1. LuPd2 (Fd-3m): r2SCAN net magnetic moment μ 0.00 Bohr magnetons per atom